Simulation summary

[r²SCAN] orthorhombic WGeSi in F222: volume = 14.2 Å3/atom
[HSE] tetragonal Cu2MnSiSe4 in I-42m, on the lattice of Cu2CdSiSe4: maximum local spin moment = 4.592 μB
[r²SCAN] rhombohedral AuCrSe2 in R3m: enthalpy of formation = -0.44 eV/atom
[r²SCAN] Pb2HgSnSe4 in R-3m (remark: doubtful: the gap is so narrow that the bands may be inverted): hole effective mass (harmonic mean over directions) = 0.471 mₑ